DFT results

crystal	space group	theory	remark	lowest optical phonon at the zone centre (negative if imaginary) [cm⁻¹]
rhombohedral AuCuSn₂	R3̄	PET-MAD-S 1.6 (machine-learned potential)	-	47.69
Y2Cu2O5	C2/m	DFT-PBEsol	-	100.5
Cd4HgS3Se2	Imm2	Stillinger-Weber (force field)	-	60.46
Ba2ZnSn	Fm-3m	DFT-PBEsol	-	59.01
K2MgSnTe4	I-42m	PET-OMat-S+D3(BJ) (machine-learned potential)	-	50.96
tetragonal Y₃AgZn₂	P4/mmm	PET-OMAD-S (machine-learned potential)	-	71.63
Fe2MnGeN	I4/mcm	DFT-PBEsol	not the ground state	139.7
V9Ir	C2/m	MACE-MPA-0 (machine-learned potential)	-	125.3
orthorhombic Sc₅AsSe₄	Immm	DFT-PBEsol	-	70.65
monoclinic Pd₈Al₂Sb	C2/m	PET-MAD-S 1.6 (machine-learned potential)	-	56.53
monoclinic MgAg₂SiSSe₃	Cm	SevenNet-0+D3(BJ) (machine-learned potential)	-	23.26
tetragonal MoPt₂Cu	P4/mmm	PET-OMat-S (machine-learned potential)	-	91.77
Co4NiAl5	P4/mmm	MACE-MPA-0 (machine-learned potential)	-	100.4
hexagonal Sc₆RuGe₂	P6̄2m	PET-MAD-S 1.6 (machine-learned potential)	-	84.78
orthorhombic La₂GaTe	Cmcm	SevenNet-l3i5 (machine-learned potential)	-	26.66
trigonal LiCaGaF₆	P312	DFT-PBEsol	-	127.2